compound	space group	system	theory	remark	result
pseudomorphic Al0.25Ga0.75N on GaN(0001)	-	Ga atom (bonded to 4 N at 1.91 to 1.95 Å; 3.8 Å from the defect's centre; 1.0 Å into the GaN from the interface at the Ga face (0001) of GaN) at interstitial H (charge -1; 2.3 Å into the Al0.25Ga0.75N from the interface at the Ga face (0001) of GaN) in a stack	HSE06 ΔSCF	atoms' shifts narrowly missed their lab check; one small model of the interface; the alloy is an ordered stand-in	EB(Ga 2p) − ⟨EB⟩(Ga 2p inside defect-free GaN) -0.42 eV
Al2O3 on Al0.25Ga0.75N(0001)	-	Ga atom (bonded to 3 N at 1.94 to 1.97 Å and 1 S at 2.27 Å; bonded to the added S; 1.5 Å into the Al0.25Ga0.75N from the interface at the N face (000-1) of Al0.25Ga0.75N) at an N dangling bond (backed by three Ga) with S in place of the N (charge 0; 0.5 Å into the Al0.25Ga0.75N from the interface at the N face (000-1) of Al0.25Ga0.75N) in a stack	HSE06 ΔSCF	atoms' shifts narrowly missed their lab check; one small model of the interface; the glass has partly ordered	EB(Ga 2p) − ⟨EB⟩(Ga 2p inside defect-free Al0.25Ga0.75N) 0.32 eV
amorphous Al2O3 on an amorphous In3GaZn2O8 substrate	-	Ga atom (bonded to 4 O at 1.81 to 1.87 Å; 3.4 Å from the defect's centre; 0.2 Å into the amorphous In3GaZn2O8 from the interface) at an O vacancy with added NH (charge +3; spin moment 1 μB; 1.0 Å into the amorphous In3GaZn2O8 from the interface) in a stack	PBEsol ΔSCF on HSE06 geometries	atoms' shifts narrowly missed their lab check; one small model of the interface; the mean of any spin-split line; includes a wider rearrangement of the stack; atoms move off their sites	ΔBE (Ga 2p, same atom, with defect minus without) 0.58 eV
amorphous oxide of In and Ga in the atomic ratio 1:5	-	Ga atom (with a share of the trapped electrons; neighbours O at 1.89, 1.89 and 1.93 Å; H at 2.02 Å; nearest metal In at 2.70 Å; 1.59 Å from the defect) at an O vacancy holding one H (charge -1; as H on metal; the missing O was bonded to 1 In and 2 Ga; nearest metals Ga at 1.6 Å, Ga at 2.0 Å, In at 2.2 Å, Ga at 3.3 Å and Ga at 3.3 Å)	r2SCAN ΔSCF	not checked against measurements; a learned potential made the glass; metals trap two of the electrons, and in HSE06 such forms are almost never as stable as charge +1; without the cell's charged background, about 0.2 eV higher per unit of positive charge	Ga 2p core-level shift (CLS) from the mean Ga binding energy in the pristine film -0.27 eV
amorphous oxide of Ga and Zn in the atomic ratio 5:1	-	Ga atom (neighbours O at 1.87, 1.87 and 1.95 Å; H at 1.56 Å; nearest metal Ga at 3.03 Å; 1.56 Å from the defect) at an O vacancy holding one H (charge +1; as H on metal; the missing O was bonded to 2 Ga and 1 Zn; nearest metals Ga at 1.8 Å, Ga at 2.2 Å, Zn at 2.4 Å, Ga at 2.9 Å and Ga at 3.1 Å)	LAK ΔSCF on r2SCAN geometries	not checked against measurements; a learned potential made the glass; without the cell's charged background, about 0.2 eV higher per unit of positive charge	Ga 2p core-level shift (CLS) from the mean Ga binding energy in the pristine film 0.39 eV
β-Ga2O3	C2/m	C on O's site next to Hf on Ga's site, charge -1, on the Ga site with 6 O at 1.94 to 2.08 Å and the O site with 4 Ga at 1.87 to 2.08 Å, atom: Ga with 1 C at 1.92 Å and 5 O at 1.93 to 2.48 Å, 1.9 Å from the defect	r2SCAN ΔSCF	such values missed their lab check, which had only other elements	Ga 2p XPS chemical shift vs. the equivalent site in the defect-free crystal -1.08 eV; Ga 2p BE shift referenced to the mean over Ga sites in the pristine host -1.12 eV; Ga 2p initial-state CLS vs. the equivalent site in defect-free bulk -0.73 eV; core-hole screening component of the gallium 2p XPS chemical shift vs. the same crystallographic site in the defect-free crystal -0.35 eV
amorphous In-Ga-Zn-O (In:Ga:Zn = 3:2:1)	-	Ga atom (neighbours O at 1.85, 1.88 and 1.89 Å; H at 1.64 Å; nearest metal Zn at 3.03 Å; 1.64 Å from the defect) at an O vacancy holding one H (charge +1; as H on metal; the missing O was bonded to 1 Ga and 3 Zn; nearest metals Ga at 1.8 Å, Zn at 2.1 Å, Zn at 2.4 Å, Zn at 2.5 Å and In at 3.2 Å)	r2SCAN ΔSCF	not checked against measurements; a learned potential made the glass; without the cell's charged background, about 0.2 eV higher per unit of positive charge	Ga 2p core-level shift (CLS) from the mean Ga binding energy in the pristine film 0.10 eV
amorphous In-Ga-Zn-O (In:Ga:Zn = 1:2:1)	-	Ga atom (neighbours O at 1.82, 1.89 and 1.94 Å; H at 1.60 Å; nearest metal Zn at 3.19 Å; 1.6 Å from the defect) at an O vacancy holding one H (charge -1; as H on metal; the missing O was bonded to 1 In, 1 Ga and 1 Zn; nearest metals Ga at 1.8 Å, Zn at 2.1 Å, In at 2.6 Å, Zn at 3.0 Å and Ga at 3.2 Å)	r2SCAN ΔSCF	not checked against measurements; a learned potential made the glass; it may ionize in a larger cell; metals trap two of the electrons, and in HSE06 such forms are almost never as stable as charge +1; without the cell's charged background, about 0.2 eV higher per unit of positive charge	Ga 2p core-level shift (CLS) from the mean Ga binding energy in the pristine film 0.27 eV
Si3N4 on the polar faces of GaN	-	Ga atom (bonded to 1 H at 1.76 Å and 4 N at 2.00 to 2.01 Å; bonded to the added H; 4.0 Å into the GaN from the interface at the N face (000-1) of GaN) at interstitial H (charge -1; 4.6 Å into the GaN from the interface at the N face (000-1) of GaN) in a stack	PBEsol ΔSCF on HSE06 geometries	atoms' shifts narrowly missed their lab check; one small model of the interface	EB(Ga 2p) − ⟨EB⟩(Ga 2p inside defect-free GaN) -0.67 eV; initial-state Ga 2p CLS vs. the mean line of the defect-free GaN interior -0.66 eV; screening contribution to the Ga 2p core-level shift, referenced to the average inside the GaN without the defect -0.01 eV
amorphous In-Ga oxide (In:Ga = 2:1)	-	metal atom (of those within 4 Å) whose 1s level changes most at an O vacancy (charge +2)	LAK ΔSCF on r2SCAN geometries	not checked against measurements; a learned potential made the glass; without the cell's charged background, about 0.2 eV higher per unit of positive charge; some sites aren't minima in HSE06; some sites include a lasting rearrangement of the glass	average Ga 2p chemical shift at 14 gallium sites from the mean gallium binding energy in the defect-free film 0.25 eV; lower end of the range of Ga 2p binding-energy shifts ΔEb at 14 Ga sites (zero at the Ga mean of the film without defects) -0.23 eV; Ga 2p core-level shift (CLS) from the mean Ga 2p BE of the defect-free film, maximum across the 14 sites that are Ga 0.62 eV
rock-salt MgO	-	Li_Mg–Ga_Mg center, charge 0, atom: Ga with 6 O at 1.99 to 2.08 Å, part of the defect	HSE06 ΔSCF on r2SCAN geometries	such values missed their lab check, which had only other elements	Ga 2p binding energy minus that of gallium substituting for magnesium in charge state +1 -0.44 eV
amorphous In-Ga-Zn oxide (In:Ga:Zn = 1:4:1)	-	Ga atom (with a share of the trapped electrons; neighbours O at 1.87, 1.89 and 1.90 Å; nearest metal Ga at 2.59 Å; 1.54 Å from the defect) at an O vacancy (charge 0; the missing O was bonded to 2 Ga and 1 Zn; nearest metals Ga at 1.5 Å, Ga at 1.6 Å, Zn at 2.2 Å, Zn at 3.6 Å and Zn at 3.6 Å)	LAK ΔSCF on r2SCAN geometries	not checked against measurements; a learned potential made the glass	Ga 2p core-level shift (CLS) from the mean Ga binding energy in the pristine film -0.34 eV
amorphous InGaZnO4 cooled from the melt at 270 K/ps	-	Ga atom (neighbours O at 1.87, 1.87 and 1.87 Å; H at 1.53 Å; nearest metal Zn at 3.02 Å; 1.53 Å from the defect) at an O vacancy with one H 4.6 Å away (charge +1; as H on metal; the missing O was bonded to 1 In and 3 Zn; the metals nearest to the vacant site are Zn at 1.9 Å, Zn at 2.3 Å, In at 2.6 Å, Zn at 2.9 Å and Ga at 3.2 Å)	HSE06 ΔSCF on r2SCAN geometries	not checked against measurements; a learned potential made the glass; includes a lasting rearrangement of the glass; without the cell's charged background, about 0.2 eV higher per unit of positive charge	Ga 2p core-level shift (CLS) from the mean Ga binding energy in the pristine film -0.81 eV
amorphous SiO2 on an amorphous InGaZnO4 substrate	-	Ga atom (bonded to 4 O at 1.81 to 2.05 Å and 1 Cl at 2.39 Å; bonded to the added Cl; 2.4 Å into the amorphous InGaZnO4 from the interface) at an O vacancy with added Cl (charge +1; 3.3 Å into the amorphous InGaZnO4 from the interface) in a stack	PBEsol ΔSCF on HSE06 geometries	atoms' shifts narrowly missed their lab check; one small model of the interface; includes a wider rearrangement of the stack	gallium 2p binding energy minus its average over the interior of the amorphous InGaZnO4 lacking the defect 0.68 eV; initial-state component of the Ga 2p binding-energy shift, referenced to the average peak position inside the pristine a-InGaZnO4 0.70 eV; total minus initial-state Ga 2p BE shift, both measured from the mean line inside the amorphous InGaZnO4 with the defect absent -0.02 eV
amorphous oxide of In and Ga in the atomic ratio 1:2	-	Ga atom (neighbours O at 1.85, 1.94, 2.05 and 2.05 Å; H at 1.72 Å; nearest metal Ga at 2.96 Å; 1.72 Å from the defect) at an O vacancy holding one H (charge +1; as H on metal; the missing O was bonded to 1 In and 2 Ga; nearest metals Ga at 1.9 Å, In at 2.3 Å, Ga at 2.5 Å, Ga at 2.8 Å and Ga at 3.5 Å)	HSE06 ΔSCF on r2SCAN geometries	not checked against measurements; a learned potential made the glass; without the cell's charged background, about 0.2 eV higher per unit of positive charge	Ga 2p core-level shift (CLS) from the mean Ga binding energy in the pristine film 0.25 eV
amorphous In-Ga-Zn oxide (In:Ga:Zn = 1:3:6)	-	Ga atom (with a share of the trapped electrons; neighbours O at 1.89, 1.92 and 1.96 Å; nearest metal Zn at 2.56 Å; 1.62 Å from the defect) at an O vacancy (charge 0; the missing O was bonded to 1 Ga and 2 Zn; nearest metals Zn at 1.3 Å, Ga at 1.6 Å, Ga at 2.8 Å, Zn at 2.9 Å and Zn at 3.4 Å)	LAK ΔSCF on r2SCAN geometries	not checked against measurements; a learned potential made the glass	Ga 2p core-level shift (CLS) from the mean Ga binding energy in the pristine film -0.54 eV
zinc-blende GaAs	F-43m	C on As's site next to Te on As's site, charge 0, atom: Ga with 1 C at 2.02 Å, 2 As at 2.49 Å and 1 Te at 2.76 Å, 2.0 Å from the defect	HSE06 ΔSCF on r2SCAN geometries	such values missed their lab check, which had only other elements; one k-point can split like atoms by about 0.3 eV	Ga 2p core-level shift relative to the perfect crystal 0.15 eV
amorphous In-Ga-Zn-O (In:Ga:Zn = 1:3:2)	-	Ga atom (with a share of the trapped electrons; neighbours O at 1.84, 1.89 and 1.90 Å; nearest metal Ga at 2.50 Å; 1.58 Å from the defect) at an O vacancy with one H 2.2 Å away (charge -1; as H on metal; the missing O was bonded to 3 Ga; the metals nearest to the vacant site are Ga at 1.6 Å, Ga at 1.6 Å, Ga at 2.5 Å, Ga at 3.2 Å and Ga at 3.3 Å)	LAK ΔSCF on r2SCAN geometries	not checked against measurements; a learned potential made the glass; metals trap two of the electrons, and in HSE06 such forms are almost never as stable as charge +1; without the cell's charged background, about 0.2 eV higher per unit of positive charge	Ga 2p core-level shift (CLS) from the mean Ga binding energy in the pristine film -0.45 eV
amorphous Al2O3 on amorphous InGaZnO4	-	Ga atom (bonded to 5 O at 1.85 to 2.03 Å; 3.6 Å from the defect's centre; 2.3 Å into the amorphous InGaZnO4 from the interface) at Sn on Ga's site with added H (charge +2; 1.1 Å into the amorphous InGaZnO4 from the interface) in a stack	HSE06 ΔSCF	atoms' shifts narrowly missed their lab check; one small model of the interface; includes a wider rearrangement of the stack	gallium 2p binding energy minus its average over the interior of the amorphous InGaZnO4 lacking the defect 0.29 eV
amorphous oxide of In and Ga in the atomic ratio 3:1	-	Ga atom (neighbours O at 1.78, 1.83, 1.84 and 1.93 Å; nearest metal In at 3.02 Å), pristine, quenched model 6	HSE06 ΔSCF on r2SCAN geometries	not checked against measurements; a learned potential made the glass	Ga 2p core-level shift (CLS) from the mean Ga binding energy in the pristine film 0.01 eV
wurtzite GaN	-	Ga_i–In_Ga center, charge +1, atom: Ga with 3 N at 1.90 to 2.13 Å and 5 Ga at 2.24 to 2.64 Å, part of the defect	HSE06 ΔSCF on r2SCAN geometries	such values missed their lab check, which had only other elements	Ga 2p core-level shift relative to the perfect crystal 0.46 eV
amorphous In-Ga-Zn-O (In:Ga:Zn = 1:1:4)	-	Ga atom (with a share of the trapped electrons; neighbours O at 1.89, 1.91 and 1.94 Å; nearest metal Zn at 2.56 Å; 1.51 Å from the defect) at an O vacancy with one H 2.1 Å away (charge -1; as H on metal; the missing O was bonded to 1 Ga and 2 Zn; the metals nearest to the vacant site are Ga at 1.5 Å, Zn at 1.6 Å, Zn at 1.9 Å, Ga at 3.3 Å and Zn at 3.4 Å)	LAK ΔSCF on r2SCAN geometries	not checked against measurements; a learned potential made the glass; it may ionize in a larger cell; metals trap two of the electrons, and in HSE06 such forms are almost never as stable as charge +1; without the cell's charged background, about 0.2 eV higher per unit of positive charge	Ga 2p core-level shift (CLS) from the mean Ga binding energy in the pristine film -0.30 eV
amorphous Al2O3 on an amorphous InGaZn4O7 substrate	-	Ga atom (bonded to 3 O at 1.87 to 1.91 Å and 1 N at 1.90 Å; bonded to the added N; 2.6 Å into the amorphous InGaZn4O7 from the interface) at an O vacancy with added N (charge -1; 0.9 Å into the amorphous InGaZn4O7 from the interface) in a stack	PBEsol ΔSCF on HSE06 geometries	atoms' shifts narrowly missed their lab check; one small model of the interface	ΔBE (Ga 2p, same atom, with defect minus without) -0.77 eV; Ga 2p ΔBE, initial-state part (with defect minus without, same atom) -0.63 eV; Ga 2p ΔBE, final-state part (with defect minus without, same atom) -0.14 eV
(1-100) GaN capped with SiO2	-	Ga atom (bonded to 1 O at 1.87 Å and 3 N at 1.92 to 2.07 Å; 2.7 Å from the defect's centre; 1.6 Å into the GaN from the interface) at an N vacancy with added 2 H (charge +1; 0.3 Å into the amorphous SiO2 from the interface) in a stack	r2SCAN ΔSCF on HSE06 geometries	atoms' shifts narrowly missed their lab check; one small model of the interface; atoms move off their sites; a lower structure may be missing	EB(Ga 2p) − ⟨EB⟩(Ga 2p inside defect-free GaN) 0.95 eV